First-principles data

When Rb2BiNpSe4 (P2/m) is calculated with r2SCAN+rVV10, the hole mass (along b) is 6.7 m_e and the hole mass (at 11° from c) is 38 m_e.
We ran r2SCAN+rVV10 on Ba2CdAs2 (Cmc2_1) and found that its hole mass (along a) is 0.24 m_e, its hole mass (along b) is 0.75 m_e and its hole mass (along c) is 1.2 m_e.
When double perovskite Sr2DyNbO6 is calculated with r2SCAN, the hole mass (at 2° from a) is 5.0 m_e, the hole mass (at 2° from the normal to the ab plane) is 6.3 m_e and the hole mass (along b) is 7.9 m_e.
We ran r2SCAN+rVV10 on yttrium thiophosphate (P2_1/c) and found that its hole mass (along b) is 1.1 m_e, its hole mass (at 13° from the normal to the ab plane) is 1.3 m_e and its hole mass (at 13° from a) is 8.0 m_e.